Calculations on a neutral Pd self-interstitial in Pd₁₂Y₃La (P4/mmm) (supercell size: 32 atoms, reference: pure elements) with mBEEF (remark: doubtful: it includes the strain energy of another functional's geometry) yield a formation energy E_f of 1.1 eV.
Calculations on a neutral Ag antisite on the Te site (site 1 of 2) in AgLa₅Te₈ (I4̄) (supercell size: 28 atoms, reference: pure elements) with DFT-PBEsol yield a formation energy E_f of 2.4 eV.
With SevenNet-0 (machine-learned potential), we obtain for neutral H in an interstitial position in HgCdRbCsSb₂ (P3m1) (supercell size: 24 atoms, reference: pure elements) a formation energy E_f of 0.1 eV.
With r2SCAN+SOC, we obtain for a neutral Ag antisite on the La site in BiAgLa₂ (P4/mmm) (supercell size: 32 atoms, reference: pure elements) (remark: doubtful: it includes the strain energy of another functional's geometry) a formation energy E_f of 1.3 eV.
Calculations on a neutral Co antisite on the Se site in cobalt phosphoselenide (P2₁3) (supercell size: 48 atoms, reference: pure elements) with DFT (r2SCAN) yield a formation energy E_f of 3.5 eV.
Calculations on a neutral Y-on-La antisite in La2YPt2 (P4/mbm) (30-atom cell, from the pure elements) with DFT-PBEsol yield a formation energy E_f of -0.1 eV.
With PET-OMat-S (machine-learned potential), we obtain for a neutral Ca-on-Pt antisite (site 3 of 4) in Ca2HfPt7P3 (I-4m2) (26-atom cell, from the pure elements) a formation energy E_f of 1.6 eV.
With r2SCAN+rVV10, we obtain for a neutral Ge vacancy in Ba2GeO2Te2 (P21/m) (28-atom cell, from the pure elements) a formation energy E_f of 4.8 eV.
With DFT (LDA), we obtain for a neutral Cd vacancy in AlCdCuS₃ (Cm) (supercell size: 36 atoms, reference: pure elements) (remark: doubtful: it includes the strain energy of another functional's geometry) a formation energy E_f of 2.3 eV.
Calculations on a neutral Ag-on-Al antisite in La3AgAl3Ge2 (P31m) (27-atom cell, from the pure elements) with N12 (remark: doubtful: it includes the strain energy of another functional's geometry) yield a formation energy E_f of 0.2 eV.
Calculations on a neutral S vacancy (site 5 of 5) in TaW3S5Se3 (Cm) (24-atom cell, from the pure elements) with HSE06+D3(BJ) (remark: doubtful: it includes the strain energy of another functional's geometry) yield a formation energy E_f of 4.3 eV.
With DFT (r2SCAN), we obtain for a neutral Al vacancy (8-fold site) in Al₃Cu₂Ru (P4/mmm) (supercell size: 24 atoms, reference: pure elements) a formation energy E_f of 1.5 eV.